Simulation summary

Task: estimate the DFT-r2SCAN result for the (311) surface plane of MgAgSb (magnesium silver antimonide) (F-43m).
Answer: surface formation energy 0.75 J/m^2

Task: estimate the DFT-r2SCAN result for Ba3In2Te4 (P-3m1).
Answer: volume 40.2 Å3/atom

Q: What does r2SCAN+rVV10 give for F2NbO2Tl (Cc)?
A: The crystallographic density D_x is 6.05 g/cm³, the signed distance to the hull of all other phases (positive above) is 25 meV per atom and the cohesive energy per atom is 5.48 eV atom⁻¹.

Q: What does DFT-r2SCAN give for the (0001) surface plane of AsNaS2Sc2 (R-3m)?
A: The surface formation energy is 0.68 J/m^2.

Q: What does DFT-HSE06 give for La2O4Sr (Fd-3m)?
A: The volume is 19.5 Å3/atom.

Task: estimate the r2SCAN+U result for CrO3Ti (C2).
Answer: volume 10.3 Å3/atom

Q: What does DFT-r2SCAN give for FeO9ReSr3V (P6_3mc)?
A: The ΔE_f is -2.59 eV atom⁻¹.

Task: estimate the DFT-r2SCAN result for BO3Rh (P6_3/m).
Answer: modulus of rigidity 48 GPa and E 124 GPa

Q: What does r2SCAN+rVV10 give for Be2GeS4 (I-42m)?
A: The ΔE_f is -0.85 eV atom⁻¹.

Q: What does DFT-r2SCAN give for F6LiMgTi (P312)?
A: The crystallographic density D_x is 3.37 g/cm³, the signed distance to the hull of all other phases (positive above) is 12 meV per atom and the cohesive energy per atom is 5.07 eV atom⁻¹.

Task: estimate the DFT-r2SCAN result for the (6-2-45) surface plane of Pd3S8 (R-3) (remark: perhaps lowered by a distortion).
Answer: surface formation energy 0.40 J/m^2

Task: estimate the Boltzmann equation in PET-OMat, on a structure that the potential relaxed and DFT didn't result for CaV2O5 (Pmmn) (temperature: 300).
Answer: direction-averaged lattice thermal conductivity at 300 K from the phonon BTE with a machine-learning interatomic potential 3.90 W/m·K, maximum directional lattice thermal conductivity κ_lat at T = 300 K (BTE with MLIP force constants) 4.97 W/m·K, Boltzmann-transport lattice thermal conductivity κ_l along the poorest-conducting direction at 300 K from a machine-learned force field 2.63 W/m·K, anisotropy factor κ_lat(max)/κ_lat(min) at T = 300 K from the BTE with MLIP force constants 1.89, orientation-averaged phonon thermal conductivity at 300 K excluding phonon-isotope scattering (BTE with MLIP force constants) 3.91 W/m·K and mean ratio of phonon linewidth to phonon frequency at 300 K from the Boltzmann equation with MLIP force constants 2.37 %

Q: What does HSE06+D3 give for NbReSe4 (Pmma)?
A: The calculated minimum direct energy gap is 1.55 eV, the crystallographic density D_x is 8.56 g/cm³ and the signed distance to the hull of all other phases (positive above) is -49 meV per atom.

Task: estimate the DFT-r2SCAN result for ordered W0.75Mo0.25 (Fm-3m).
Answer: ΔE_f 0.00 eV atom⁻¹

Task: estimate the DFT-r2SCAN result for ScTc (Pm-3m).
Answer: crystallographic density D_x 7.02 g/cm³, signed distance to the hull of all other phases (positive above) 249 meV per atom and DOS(E_F) 1.33 per eV per atom

Q: What does DFT-PBEsol give for the (111) surface of BeAl2Se4 (Fd-3m)?
A: The ionization potential (IP) is 5.25 eV.

Task: estimate the Boltzmann equation in r2SCAN result for Cs4PbSi3 (P-43n) (temperature: 300).
Answer: isotropic average of the lattice thermal conductivity at 300 K at the r2SCAN level 0.23 W/m·K, κ_lat along the lowest-conductivity axis (T = 300 K, BTE, r²SCAN) 0.23 W/m·K, ratio of maximum to minimum directional lattice thermal conductivity at 300 K from the Boltzmann transport equation with the r2SCAN functional 1.00, average phonon broadening relative to mode frequency at 300 K from the BTE with the r2SCAN functional 5.17 % and relative coherence contribution to the lattice thermal conductivity at 300 K (BTE, r2SCAN) 46.95 %

Task: estimate the DFT-r2SCAN result for CoGeMn (Pnma).
Answer: B_0 152 GPa

Q: What does DFT-PBEsol give for As2AuPt9Se6 (P1)?
A: The volume is 18.4 Å3/atom.

Task: estimate the linear response in r2SCAN result for Zr2CO (C2/c).
Answer: electron-phonon coupling constant λ 0.51

Task: estimate the HSEsol result for Na2Zn4W4SiO16F6 (C2/m).
Answer: calculated electronic band gap 4.69 eV

Task: estimate the DFT-r2SCAN result for COV2 (R-3m).
Answer: site magnetic moment (max.) 0.84 Bohr magnetons, saturation magnetisation μ_0M_s 0.00 T and min(E_non-FM) − E_FM -28 meV per magnetic atom

Q: What does DFT-r2SCAN give for the (10-12) surface plane of Ti5Si3 (pentatitanium trisilicide) (P6_3/mcm)?
A: The surface formation energy is 2.14 J/m^2.

Task: estimate the perturbation theory (r2SCAN) result for HgRa2Sn (Fm-3m) (temperature: 600, bands: hse06, carriers: holes, doping: 19).
Answer: AMSET input high-frequency relative permittivity 32.8